DFT results

At the GGA-PBEsol level, tetragonal Mo7Zr(112) surface [P4/mmm] shows a work function of 4.46 eV.
At the r²SCAN level, cubic InIrSc2(110) surface [Fm-3m] shows a work function of 3.78 eV.